Within DFT (r2SCAN), NaLiNb2O6 in R3 (-0.8% uniaxial strain along [0001]) is found to have a me* of 1.37 m_e. Within TPSS, mercury(II) sulfate (HgSO₄) in F-43m, cubic (at p = 8 GPa) is found to have a me* of 0.47 m_e. Within rev-vdW-DF2, AlB₃N₂P₂ in P-6m2, hexagonal is found to have a me* of 0.33 m_e. When TiO2 (anatase, I41/amd) is measured, the electron mass is 1 m_e (single crystal). Within DFT (r2SCAN), titanium(IV) oxide (TiO₂) in P6₂22, hexagonal is found to have a me* of 1.21 m_e. Within DFT-PBE, copper(I) chromite (CuCrO₂) in C2/m, monoclinic is found to have a me* of 0.87 m_e. ordered Mg₀.₂₅Zn₀.₇₅O in P3m1, trigonal (uniaxial [0001] strain of -1%) was studied in DFT-PBEsol (remark: doubtful: the differences between the cells may be largely numerical noise or rounding), where its me* equals 0.20 m_e. Within DFT-PBE, Ge11Si3 in Cm (remark: doubtful) is found to have a me* of 0.14 m_e. Mg2Zn2STe3 in Pm (+1.6% biaxial strain in the (001) plane, other dimensions held) was studied in PBE+D3(BJ), where its me* equals 0.12 m_e. Within DFT-PBEsol, α-Al2O3 in R-3c (-3.6% biaxial strain in the (0001) plane) is found to have a me* of 0.40 m_e. Experiment gives unstrained InP (F-43m) an electron mass of 0.077 m_e (conductivity). zinc-blende InP in F-43m (+1.5% uniaxial strain along [110]) was studied in RPBE, where its me* equals 0.05 m_e. lithium hexachloroniobate (LiNbCl₆) in R-3, rhombohedral (uniaxial [0001] strain of -1.6%) was studied in DFT-PBEsol, where its me* equals 1.43 m_e. In7P6As in R3m was studied in PBE+D3(BJ), where its me* equals 0.04 m_e. Within DFT (LDA), B4N3P in P-6m2 is found to have a me* of 0.08 m_e. In experiments on BaTiO3 (P4mm), the electron mass is 6.5 m_e (n-type). cubic perovskite barium metatitanate (biaxial ε∥ = -3%, (110) plane) was studied in DFT-PBEsol, where its me* equals 0.52 m_e. Within PBE+D3(BJ), ordered Mo₀.₇₅W₀.₂₅S₂ in Pmm2, orthorhombic (biaxial ε∥ = +0.8%, (010) plane) (remark: doubtful) is found to have a me* of 0.72 m_e. Within DFT-PBEsol, Sn₂F₃I in Cmcm, orthorhombic (uniaxially strained by +1% along [100], zero transverse strain) is found to have a me* of 0.39 m_e.